Computed values

chalcopyrite zinc silicon diphosphide
functional: HSE
theoretical band gap: 2.0 eV
experimental value: band gap 2.13 eV (77 K, pseudodirect, possibly indirect or defect-related; E perpendicular to c, absorption)

In4GaAs2Bi3 (space group R3m)
functional: optB88-vdW
remark: doubtful: it includes the strain energy of another functional's geometry
energy of formation: 0.0 eV/atom